{"compound": "monoclinic HfO2", "space_group": "P21/c", "system": "interstitial Rh, charge +2, spin 1/2, about Ci symmetry, nucleus: Rh with 4 O at 2.00 to 2.01 Å and 2 Hf at 2.57 Å, part of the defect and with the most spin", "method": "PBEsol on HSE06 geometries", "net spin on the atom (in its Voronoi cell) [electrons]": 0.718}
{"compound": "β-SiC", "system": "P_Si–Vac_C pair, 3C polytype, charge 0, spin 1/2, about Cs symmetry, nucleus: Si with 3 C at 1.87 to 1.89 Å, with the most spin", "method": "HSE06", "net spin on the atom (in its Voronoi cell) [electrons]": 0.339, "net s spin on the atom (in its PAW sphere) [electrons]": 0.040, "net p spin on the atom (in its PAW sphere) [electrons]": 0.129, "net d spin on the atom (in its PAW sphere) [electrons]": 0.002}
{"compound": "diamond cubic Si", "system": "Au_Si–Se_Si pair, charge 0, spin 1/2, about Cs symmetry, nucleus: Si with 4 Si at 2.36 to 2.37 Å, 3.79 Å from the atom with the most spin, mean of 2 alike", "method": "PBEsol on HSE06 geometries", "remark": "not a gapped ground state in this method; sensitive to the k-mesh", "net spin on the atom (in its Voronoi cell) [electrons]": 0.037}